Calculated properties

Task: estimate the DFT-r2SCAN result for κ-carbide AlCCo$_{3}$.
Answer: formation energy -0.10 eV/atom

Task: estimate the r²SCAN+U result for O$_{10}$SrV$_{4}$ in P$\bar{1}$, triclinic.
Answer: formation energy -2.61 eV/atom

Q: What does r²SCAN+rVV10 give for Pu2C3-type lanthanum sesquicarbide (NSP calculation)?
A: The formation energy is -0.32 eV/atom.

Task: estimate the r²SCAN+rVV10 result for Hg2CdTe2S in Cmc21.
Answer: formation energy -0.31 eV/atom

Q: What does DFT-r2SCAN give for MnNdSi$_{2}$ in Cmcm, orthorhombic?
A: The formation energy is -0.65 eV/atom.

Task: estimate the DFT-r2SCAN result for Ag$_{3}$GaO$_{8}$P$_{2}$ in C2/m, monoclinic.
Answer: formation energy -1.68 eV/atom

Task: estimate the DFT-r2SCAN result for ordered ScTe$_{0.75}$Se$_{0.25}$ in Cmmm, orthorhombic.
Answer: formation energy -1.40 eV/atom

Task: estimate the DFT-r2SCAN result for Bi$_{2}$Ga$_{4}$O$_{9}$ in Pbam, orthorhombic.
Answer: formation energy -1.84 eV/atom

Q: What does DFT-r2SCAN give for Pd$_{15}$Sn$_{4}$V in P4/mmm, tetragonal?
A: The formation energy is -0.45 eV/atom.

Task: estimate the DFT-r2SCAN result for BeMgSb$_{4}$Si$_{2}$ in I$\bar{4}$, tetragonal.
Answer: formation energy -0.01 eV/atom

Task: estimate the DFT-r2SCAN result for sodium oxide in Fm$\bar{3}$m, cubic.
Answer: formation energy -1.38 eV/atom
As measured, it has a formation enthalpy of -99.45 kcal/mol, or -1.438 eV/atom (291 K).

Task: estimate the DFT-r2SCAN result for CuGePSe in R3m, rhombohedral.
Answer: formation energy -0.20 eV/atom

Task: estimate the r²SCAN+rVV10 result for Mg2HgTe3 in Cc.
Answer: formation energy -0.73 eV/atom

Task: estimate the r²SCAN+rVV10 result for ZrSbSe in Immm.
Answer: formation energy -1.10 eV/atom

Q: What does DFT-HSE06 give for charge-disproportionated calcium ferrate(IV)?
A: The formation energy is -2.06 eV/atom.

Task: estimate the DFT-r2SCAN result for CaP$_{10}$Si$_{7}$ in P1, triclinic.
Answer: formation energy -0.30 eV/atom